Computed values

compound & symmetry & system & theory & remark & ⁹⁵Mo quadrupolar coupling constant C$_Q$ [MHz] \\
\hline
tetragonal SrTiO3 & I4/mcm & Mo on Ti's site, charge -1, spin 3/2, about C4h symmetry, nucleus: Mo with 6 O at 2.02 Å, part of the defect and with the most spin & DFT-HSE06 & not checked against measurements; some of the distortion may be the host's own & -0.07 \\